DFT results

interstitial-type O defect near the boundary of non-crystalline Hf₀.₅Zr₀.₅O₂ on non-crystalline SiO₂, 4.0 Å into amorphous Hf₀.₅Zr₀.₅O₂ from interface 1, bonded to 3 Hf + 1 O at charge +2 and to 1 Hf + 1 Si at charge -2 / HISS (remark: one site in one model; a metastable level in HSE06; includes a wider rearrangement of the stack; the defect moves or rebonds away from this site; not converged with the cell's size; the same calculation in HSE06 missed its lab check) / thermodynamic charge-state transition energy (+2/+1) measured from the valence band top of amorphous Hf₀.₅Zr₀.₅O₂: 1.09 eV